- Sr3Ti2ZrO9 (P-3m1, trigonal): PBEsol bulk modulus B0 176 GPa
- CaZnBr2 (R-3m, rhombohedral): WC harmonic average of the effective mass of holes over crystal directions 1.103 m_e, stiffness matrix element C11 22.81 GPa, stiffness matrix element C12 4.95 GPa, stiffness matrix element C13 2.21 GPa, stiffness matrix element C33 18.67 GPa
- BeAg2SnTe4 (I-42m, tetragonal): PET-OMat-S (machine-learned potential) bulk modulus B0 41 GPa
- BaScLiSSe2 (Cmcm, orthorhombic), +1% biaxial strain in the (100) plane: evGW0@r²SCAN theoretical VBM–CBM gap 2.9 eV